{"formula": "(101)-oriented alpha-cristobalite SiO2 with 4.9 Q3 Si-OH surface sites per nm²", "case": "band of the symmetric C-H stretch of CH2 bonded to two C (one mode per cell) at the reacting site before the step O-Ru(EtCp)* + N2H4 → O-Ru(NHNH2)* + EtCpH (earlier: Ru(EtCp)(dmpd) binds at O-H and loses dmpd as Hdmpd; dmpd = 2,4-dimethylpentadienyl), slab model with a cell area of 1.6 nm²", "xc": "rev-vdW-DF2", "remark": "not checked against measurements", "IIR per cell (E ⊥ surface) [km/mol]": 1.1}